[r2SCAN+rVV10] densified non-crystalline SiO2, one Ar atom, at one cell's lowest site, centred 2.43 Å from the nearest atom of the undisturbed glass, closest contact Ar to O 2.75 Å, at rest (remark: the glass is a bond-switching model): harmonic wavenumber of the guest with the glass held still (highest mode) = 200 cm-1, harmonic wavenumber of the guest with the glass held still (2nd highest mode) = 100 cm-1, harmonic wavenumber of the guest with the glass held still (3rd highest mode) = 80 cm-1